monoclinic HfO2 [P21/c], interstitial Fe, charge +1, spin 3/2, about Ci symmetry, nucleus: Hf with 7 O at 2.04 to 2.24 Å, 3.8 Å from the atom with the most spin, mean of 2 alike
functional: PBEsol on HSE06 geometries
remark: hardly checked against measurements for such a metal; the isotropic part lacks core polarization
¹⁷⁷Hf Fermi contact hyperfine interaction: 2.32 MHz
¹⁷⁷Hf dipolar HFC A_dip (A∥ = A_iso + 2A_dip): 0.28 MHz